Task: estimate the PBEsol + Landauer transport result for the W/Mo(4 ML)/W heterostructure with all layers bcc (110) (bottom layer first, strain at most 0.4%, close-packed rows parallel) (remark: the same calculation in r2SCAN missed its lab check on sharp joins of pure metals; an idealized interface).
Answer: area-normalized resistance 0.176 fΩ m², R̄ 13.7 % and conductance per area from the Landauer formula 0.7792 ×10¹⁵ S/m²

Task: estimate the r2SCAN+rVV10 result for the etch step *RuO + *F → RuOF(g) (the Ru is an adatom, and takes F from the terrace) on Ru(0001) with 8.9 F per nm² on its terrace (1.01 nm² cell) (remark: a structure isn't fully relaxed).
Answer: r(Ru-F) at the TS, bond formed 2.52 Å, Ru-F interatomic distance at the saddle point, shorter of two bonds the reaction breaks 2.52 Å, Ru-F interatomic distance at the saddle point, longer of two bonds the reaction breaks 4.15 Å and lower limit of the imaginary vibrational frequency at the transition state 127 cm-1

Task: estimate the DFT (r2SCAN) result for a Ga atom (neighbours O at 1.82, 1.84, 1.86 and 1.89 Å; nearest metal Ga at 2.82 Å; 2.3 Å from the defect) at interstitial H (charge 0; as H on metal; nearest metals In at 1.9 Å, Ga at 2.3 Å, In at 2.5 Å, Ga at 2.9 Å and In at 3.1 Å) in In-Ga-O in the amorphous phase (In:Ga at. ratio 1:1) (remark: a learned potential made the glass; the structure isn't a minimum in HSE06; this form is never the stable one in HSE06).
Answer: spin-up minus spin-down s-electron count in the atomic PAW sphere -0.003 electrons, p-orbital spin population in the atom's PAW sphere -0.006 electrons and spin-up minus spin-down d occupation in the atom's PAW sphere 0.000 electrons

Q: What does HSE06 on r2SCAN geometries give for an O atom (bonded to 2 Ga and 2 Zn; 3.35 Å from the defect) at an O vacancy holding one H (charge -1; as H on metal; the missing O was bonded to 1 In and 3 Zn; nearest metals In at 1.4 Å, Zn at 2.2 Å, Zn at 2.4 Å, Zn at 3.0 Å and In at 3.2 Å) in a-InGaZnO4 (remark: such values missed their lab check; a learned potential made the glass; metals trap two of the electrons, and in HSE06 such forms are almost never as stable as charge +1; includes a lasting rearrangement of the glass; the sign means little, as η is near 1)?
A: The ¹⁷O quadrupole coupling constant (C_Q) is -4.48 MHz.

Task: estimate the r2SCAN-D4//ωB97X-D3(BJ) result for the gas-phase dissociative electron attachment e⁻ + ZnEt(OH) → ZnEt⁻ + OH (remark: not checked against measurements).
Answer: reaction threshold energy from thermochemistry at 0 K 3.52 eV

Q: What does DFT-PBEsol give for anatase-structured TiO2 ((001) film at +3% biaxial strain, space group P41212, the ideal anatase cell's axes a ≤ b, single domain at 0 K and fixed strain) (remark: the same calculation in r2SCAN+rVV10 missed its lab check)?
A: The out-of-plane dielectric constant between fields of ±1 MV/cm is 48.7, the electric-field-induced polarisation normal to the film plane at 1 MV/cm is 4.23 μC cm⁻² and the out-of-plane W_st at 1 MV/cm is 2.07 J/cm³.

Q: What does DD-PBE0 on HSE06 geometries give for the nitrogen–vacancy complex (N(O)–V(La)) in A-lanthanum oxide (charge +1, spin 1/2, on the O site with 4 La at a mean 2.39 Å, about C1 symmetry, nucleus: La with 7 O at 2.30 to 2.78 Å, 3.73 Å from the atom with the most spin)?
A: The spin density integrated over the atom's Voronoi cell is 0.006 electrons.

Task: estimate the r2SCAN+rVV10 result for the reaction O-[C4H12NSi]* + Ru(EtCp)(dmpd) → O-Ru(EtCp)* + [C4H12NSi]dmpd (Ru(EtCp)(dmpd) = (2,4-dimethylpentadienyl)(ethylcyclopentadienyl)ruthenium) at a full inhibitor layer of bis(dimethylamino)dimethylsilane (bound by SiMe2(NMe2)2 + H* → SiC4H12N* + C2H7N; 0.7 per nm²) on methylated amorphous SiO2 (a model of SiOCH), with 2.8 Si-CH3 and 1.4 OH per nm² (1.45 nm² cell) (remark: not checked against measurements; a higher saddle may lie on the way; one patch of a glass that a learned potential made; the slab may have a lower form).
Answer: transition-state energy relative to the separated reactants 2.58 eV and activation energy E_a referenced to the adsorbed state 3.31 eV

Task: estimate the RPBE on PBEsol geometries result for substitutional Bi on the Al site at the 1/2⟨110⟩ edge dislocation in aluminum (space group Fm-3m) (b = 1/2⟨110⟩, ξ ∥ ⟨112⟩, (111) glide plane, defect repeated periodically every 9.8 Å along the line) (remark: the same calculation in r2SCAN missed its lab check).
Answer: binding energy to the dislocation (positive = attractive) 0.87 eV

Q: What does r2SCAN ΔSCF on HSE06 geometries give for a Hf atom (bonded to 7 O at 1.99 to 2.45 Å; 0.6 Å into the amorphous HfO2 from the interface) in a stack of a-HfO2-coated a-SiO2 (model structure 2) (remark: atoms' shifts narrowly missed their lab check; one small model of the interface; the frozen core made Hf's shifts 21% too large in test molecules)?
A: The ΔE_B(Hf 4f) referenced to the average line position inside the a-HfO2 layer is 0.45 eV.

Task: estimate the r2SCAN+rVV10 result for wurtzite GaN with 16.7% Lu on the cation sublattice ((0001) film, -1% biaxial strain, one Ga40Lu8N48 SQS) (remark: not checked against measurements).
Answer: electromechanical coupling factor kt² 3.2 %

Q: What does RPBE on r2SCAN+rVV10 geometries give for a Pca2_1 HfO2(001) ferroelectric capacitor with Si-terminated CoSi2(001) electrodes under short-circuit boundary conditions (8 cation layers thick, fluorite-type CoSi2 strained to match the film, abrupt interfaces, single domain, polarization relative to cubic fluorite) (remark: the same calculation in HSE06 missed its lab check; the electrode is strained by up to 5.6%)?
A: The φ_Bn at the interface where P points from the electrode into the film is 1.75 eV, the n-type Schottky barrier with polarisation pointing towards the interface is 1.66 eV, the hole SBH at the interface on the tail side of the polarization vector is 2.78 eV and the Φ_p (P pointing toward the interface) is 2.88 eV.

Q: What does B3LYP-D4/C-PCM give for the first transition state in the aqueous oxidation of the Si-Ge bond of SiH2(GeH3)-GeH3 (a cluster model of SiGe) by H2O2 (3 further explicit waters, etchant at 1 mol/L, multistep oxidation; at this point: Si-O forms and 2 H transfers)?
A: The Si–Ge(leaving group) distance is 2.409 Å, the absolute value of the imaginary frequency is 498 cm-1, the length of the partially formed Si-O bond is 1.957 Å and the ∠(forming bond, bond to LG) is 86 °.

Task: estimate the r2SCAN-D4//ωB97X-D3(BJ) result for the F-loss channel forming MoHF2⁻ in DEA to gaseous MoHF3 (remark: not checked against measurements).
Answer: reaction threshold energy from thermochemistry at 0 K 4.06 eV

Task: estimate the DFT (r2SCAN) result for In-Sn-Zn-O in the amorphous phase, cation composition In:Sn:Zn = 1:1:1 (remark: a learned potential made the glass; not checked against measurements).
Answer: average coordination number of O 3.51

Task: estimate the RPBE//rev-vdW-DF2 result for the splitting of surface-bound PF into adsorbed fluorine and phosphorus atoms on Rh(111) (remark: not checked against measurements).
Answer: ΔE_rxn (species adsorbed separately) 0.67 eV

Q: What does DFT (r2SCAN) give for Pd on Cu's site next to a vacancy of Cu in Cu (space group Fm-3m) (in the lowest form on its migration path) (remark: a rival form or path lies close; the same calculation in PBEsol missed its lab check)?
A: The algebraically smallest eigenvalue of P_ij, the elastic dipole tensor (positive if the crystal expands) is -1.0 eV, the second-largest principal component of the elastic dipole tensor (positive if the defect expands the lattice) is 0.2 eV and the largest principal value of the elastic dipole tensor (positive for lattice expansion) is 0.5 eV.

Q: What does DFT (r2SCAN) give for the 11 O atoms (those within 4 Å of the defect) at an O vacancy (charge +2; the missing O was bonded to 4 In; nearest metals In at 2.4 Å, In at 2.5 Å, In at 2.6 Å, In at 3.1 Å and In at 3.2 Å) in amorphous In-Ga oxide (In:Ga = 3:1) (remark: not checked against measurements; a learned potential made the glass; includes a lasting rearrangement of the glass; without the cell's charged background, about 0.2 eV higher per unit of positive charge)?
A: The average initial-state O 1s core-level binding energy shift relative to the same atoms in the defect-free structure is 0.07 eV.

Q: What does r2SCAN + harmonic transition-state theory give for a near-interface Si dangling bond with two O and one Si back-bonds at SiO2 on Si(001) (model 2) (0.9 Å into the amorphous SiO2 from interface 1, total charge +1, reaction: Si-H + H on an anion → bare Si + H2) (remark: one path at one site in one model; the bonds that change differ from those named; the reactants have a lower arrangement; only H's modes are counted; no tunnelling; the same calculation in HSE06 missed its lab check)?
A: The hydrogen-to-deuterium isotope effect on the forward reaction rate at 125 °C is 3.2 and the hydrogen-to-deuterium isotope effect on the forward reaction rate at 400 °C is 2.1.

Task: estimate the hybrid DFT (HSE06) result for a molybdenum-for-yttrium substitution (Mo(Y)) in cubic yttrium oxide (at the 8a Wyckoff position, CN = 6 (O), d_avg = 2.28 Å, Δμ_i = 0 for all exchanged species, referenced to the pure elements) (remark: a hybrid suits this metal reservoir poorly; not checked against measurements).
Answer: defect formation energy at the valence band maximum (q = -1) 11.15 eV

Q: What does ωB97M-V/SMD//B3LYP-D4 give for Ge-F bond breaking in Ge(OH)3-F (etchant: H3PO4, solvent: water) (microsolvated by 3 extra waters, 1 mol/L etchant, associative route) (remark: this method missed its lab check)?
A: The relative electronic energy of the pre-reactive complex (separated reactants set to zero) is -55.3 kJ mol⁻¹, the ΔE_el(separated reactants → TS1, Ge–O formation + 2 H transfers) is -33.9 kJ mol⁻¹, the electronic energy of the intermediate (IM, adduct) relative to the separated-reactant asymptote is -69.8 kJ mol⁻¹, the ΔE(TS2, Ge–F cleavage + H transfer) vs. separated reactants is -26.9 kJ mol⁻¹ and the electronic energy of the post-reaction complex with respect to the separated reactants is -41.5 kJ mol⁻¹.

Task: estimate the HSE06 (partly with r2SCAN force constants) + T-matrix and Boltzmann transport result for an arsenic-for-oxygen substitution (As(O)) in corundum-type gallium oxide (charge state -1, free-carrier scattering neglected, defect concentration 1 × 10²⁰ cm⁻³) (remark: the same calculation in r2SCAN missed its lab check on dopants that give free carriers; the defect's scattering is probably a little low).
Answer: average phonon-defect scattering rate at 1.5 THz 37 ns⁻¹, average phonon-defect scattering rate at 2 THz 190 ns⁻¹, average phonon-defect scattering rate at 3 THz 190 ns⁻¹, average phonon-defect scattering rate at 4 THz 150 ns⁻¹, average phonon-defect scattering rate at 6 THz 150 ns⁻¹ and average phonon-defect scattering rate at 8 THz 200 ns⁻¹

Task: estimate the DD-r2SCAN result for N on Ga's site in wurtzite GaN (space group P63mc) (net spin 1 μB at charge -1 and 2 μB at charge -2) (remark: the spin is unsure; such values missed their lab check).
Answer: emission FWHM at 0 K for hole capture in charge state -2 0.43 eV

Task: estimate the harmonic transition-state theory on optB88-vdW//rev-vdW-DF2 result for the reaction Al(C2H5)2(acac)* → Al(C2H5)(acac)* + C2H5* on Al/Sc-terminated Al3Sc(111) (acac: acetylacetonate) (remark: the same calculation in rev-vdW-DF2 missed its lab check on barriers).
Answer: log10 k_fwd (s⁻¹) at 200 °C 1.7, log10 k_fwd (s⁻¹) at 300 °C 3.7, log10 k_fwd (s⁻¹) at 400 °C 5.1, log10 of the reverse rate constant in s⁻¹ at 300 °C, per site at unit coverages 2.1 and log10 of the reaction probability per incident gas molecule at 300 °C -2.8

Task: estimate the DFT (r2SCAN) result for O vacancy in the vicinity of the a-In3GaZn2O8/a-HfO2 interface (2.0 Å into the amorphous In3GaZn2O8 from interface 2, total charge +2, reaction: H in the O vacancy + H on a nearby anion → the vacancy + H2) (remark: one path at one site in one model; only H's modes are counted, with one too many at the saddle; not checked against measurements).
Answer: ZPE correction to the forward barrier (H) -0.086 eV, zero-point energy of the transition state minus that of the reactant state, with deuterium -0.061 eV, ZPVE correction to the reverse reaction barrier with H 0.004 eV, ΔZPE of the reverse barrier with deuterium 0.003 eV, ZPE correction to the reaction energy (H) -0.089 eV and zero-point energy correction to the reaction energy, with deuterium -0.063 eV

Q: What does r2SCAN+rVV10 give for polar orthorhombic HfO2 (space group 29) with cation-site Gd at 12.5% and compensating O vacancies on 3.12% of the O sublattice (relaxed lattice parameters and positions (zero stress), one Hf28Gd4O62 SQS, no configurational averaging)?
A: The Bader charge of Gd (average) is 2.20 e, the Bader charge of Hf (average) is 2.72 e and the Bader charge of O (average) is -1.37 e.

Q: What does HSE06 + Boltzmann transport with a constant mean free path give for Zr2NiAs2 (space group P63/mmc) (r2SCAN structure) (remark: the same calculation in r2SCAN missed its lab check)?
A: The single-band carrier concentration at 295 K from the absolute value of the mean R_H is 0.224 ×10²² cm⁻³ and the 295 K Hall mobility per nm of MFP is 6.25 cm² V⁻¹ s⁻¹.

Q: What does optB88-vdW//rev-vdW-DF2 give for Ta(CH3)(NH2)Cl2* → Ta(NH2)Cl2* + CH3* on the N-terminated ε-TaN(10-11) surface (remark: this method puts whole depositions too far uphill)?
A: The ΔE_rxn (species adsorbed separately) is -0.45 eV.

Q: What does PBE0-D3(BJ)//ωB97X-D3(BJ) give for the dissociative (e,2e) reaction of gas-phase AlHF2 leading to neutral AlHF and the F⁺ ion (remark: not checked against measurements)?
A: The reaction threshold energy from thermochemistry at 0 K is 23.93 eV.

Q: What does DFT-PBEsol give for polar orthorhombic (Pca21) ZrO2 with Ti on 12.5% of the cation sites ((111) film, -2% biaxial strain, Zr28Ti4O64 SQS cell, single domain, axis 1 = long axis, axis 3 ∥ P (fluorite reference)) (remark: not checked against measurements)?
A: The elastic modulus C44 is 79 GPa, the elastic modulus C55 is 88 GPa and the elastic modulus C66 is 124 GPa.

Q: What does r2SCAN+rVV10//rev-vdW-DF2 give for O–P bond scission of PO* to O* + P* over the Al/Ni termination of NiAl(110) (remark: the same calculation in rev-vdW-DF2 missed its lab check)?
A: The E_a from the adsorbed reactant is 0.19 eV.

Task: estimate the DFT (r2SCAN) result for an H-occupied O vacancy in amorphous Ga-Zn oxide with Ga:Zn = 1:5 (remark: a learned potential made the glass; not checked against measurements).
Answer: σ over sites of the H insertion energy per atom, from H2 gas into the vacancy, empty charge state 0, filled charge state +1, E_F = CBM 0.27 eV and σ over sites of the H insertion energy per atom, from H2 gas into the vacancy, empty charge state +2, filled charge state +1, E_F = CBM 0.49 eV